Q: What does CHGNet 0.3.0 (machine-learned potential) give for W₂Mo in Cmcm (+1.6% biaxial strain in the (001) plane)?
A: The energy relative to the unstrained cell is 6.343 meV/atom and the mean in-plane stress, positive in tension is 3.994 GPa.

Q: What does MACE-MPA-0 (machine-learned potential) give for U₂CoC₂ in I4/mmm (remark: without LO-TO splitting)?
A: The highest zone-center phonon frequency is 551 cm-1.